First-principles data

With LDA+SOC, we obtain for a nanosheet of BiSbTe2Se (R3m) (3 layers thick) (remark: doubtful: it includes the strain energy of another functional's geometry) an energy of cleavage of 0.39 J/m2.
Calculations on GaAl5N6 (P31m) with PET-MAD-S 1.6 (machine-learned potential) yield a ΔEf of -1.49 eV/atom.
Calculations on YSc2In3N6 (C2/m) with MACE-MPA-0+D3(BJ) (machine-learned potential) yield a volume per atom of 12.5 Å³ per atom.
Calculations on TlCu2S2(101) surface (I4/mmm) (film 7.1 angstroms in thickness) with PBEsol yield a γ_surf of 0.44 J/m2.
Calculations on PdNiSi2 (Pmmn) with PET-OMat-S (machine-learned potential) yield a volume per atom of 13.1 Å³ per atom.
With MACE-MPA-0 (machine-learned potential), we obtain for NiCoW2(110) surface (Pmmm) (film 6.4 angstroms in thickness) a γ_surf of 2.50 J/m2.
With PBEsol, we obtain for the (110) surface of monoclinic Nb6C5 (C2/m) (13.5 Å film) a D(E) averaged from about 0.2 eV below to about 0.2 eV above EF of 0.433 states/eV per atom.
With PBE, we obtain for CuCo(11-20) surface (P-6m2) (film 5.0 angstroms in thickness) a net spin moment of 0.88 μB/atom.
With PBEsol, we obtain for FeLiO2(001) surface (I41/amd) (film 4.1 angstroms in thickness) an average nearest-neighbor distance of 1.995 Å, a separation of the film's two opposite outermost atomic planes of 2.256 Å and a shortest nearest-neighbor distance of 1.994 Å.
With PBE, we obtain for W-site Nb in hexagonal WS2 (1 in every 8 substituted) (remark: doubtful: it includes the strain energy of another functional's geometry) a ΔE_sub of -0.65 eV.
Calculations on a nanosheet of H2MgO2 with LDA yield a calculated band gap Eg of 4.27 eV.
Calculations on a neutral Sb vacancy (site 5 of 5) in AlSb (P1) (30-atom cell, Sb-rich) with MACE-MPA-0 (machine-learned potential) yield a formation enthalpy of 0.94 eV.